| Compound | Space group | Functional | Remark | Magnetic moment [Bohr magnetons per atom] |
|---|---|---|---|---|
| S4Te2Zr3 | No. 156 | HSE06+D3 | - | 0.00 |
| ordered K0.75Na0.25H | No. 221 | r2SCAN meta-GGA | - | 0.00 |
| LiCa24Mg7O32 | Fmmm | r²SCAN0 | - | 0.00 |
| ordered Ga0.5Al0.5Sb | No. 160 | GGA-PBEsol | - | 0.00 |
| AlAsO3 (aluminum arsenite) | No. 62 | rev-vdW-DF2 | - | 0.00 |
| As2SeTe2 | No. 166 | vdW-DF3-opt2 | - | 0.00 |
| Cu2C5NH12Br3 | No. 2 | r²SCAN+rVV10 | - | 0.00 |
| O7Si2Ti2 | No. 12 | PBE0 | - | 0.00 |
| C40 Al2W | - | r2SCAN meta-GGA | - | 0.00 |
| LiNd4Se5 | No. 87 | r2SCAN meta-GGA | 4f moments left out | 0.00 |
| NiPt4 | No. 87 | r2SCAN meta-GGA | - | 0.50 |
| Y2Ti3O9 | Pnma | HSEsol | - | 0.00 |
| Co9S8 (nonacobalt octasulfide) | No. 225 | r2SCAN meta-GGA | the magnetic order is undecided | 0.00 |
| Ba16O32WZr7 | No. 123 | r²SCAN0 | the magnetic order is undecided | 0.04 |
| BaCa2O3 | P-3m1 | r2SCAN meta-GGA | - | 0.00 |
| CsTe3YZn | No. 63 | HSE06+D3 | - | 0.00 |